{"compound": "Ag2 C3 Cs2 Si1", "space_group": "Pmm2", "method": "r2SCAN", "remark": "doubtful: the cell and its end members may not have kept one structure", "energy of mixing ΔE_mix (reference states: CsAgC2 and CsAgSi2, both in space group P42/mmc) [meV per atom]": 140.0}